First-principles data

CuAgGa4As2S4 (C222) / LDA / energy relative to the composition-weighted average of CuGa2AsS2 and AgGa2AsS2 in their I-4m2 forms: 3.108 meV per atom / maximum zone-centre phonon frequency ω_max of the modelled cell: 350.5 cm-1